Formula, Symmetry, Case, Functional, Remark, Result
YMnGa, Amm2, -, r²SCAN, -, atomic volume 20.5 Å^3/atom
calcite-type CCdO3, -, -, r²SCAN, -, r2SCAN-calculated ε_inf 3.13
sudovikovite (PtSe2), -, -, rev-vdW-DF2, -, ΔEf -0.38 eV/atom
F12Li3Mn2Ni, I4_1md, -, HSE06, -, ΔEf -2.74 eV/atom
double perovskite BiCl6Cs2Cu, -, -, HSEsol, -, ΔEf -1.46 eV/atom
CrO3Ti, Cc, -, a test of r2SCAN+U's magnetic order (no splitting calculated), -, HSE06-calculated average altermagnetic (AM) splitting of opposite-spin bands 0.000 eV
As2SrZn2, P-3m1, -, PBE, -, atomic volume 22.9 Å^3/atom
β-Ca3N2, -, "gap: G0W0, wavelength: 589, thickness: 500", "r2SCAN with independent particles and G0W0's gap, where absorption reaches 1 per μm", "by direct transitions alone, 0.10 eV above the indirect gap", absorption onset (α = 1 μm⁻¹) 1.96 eV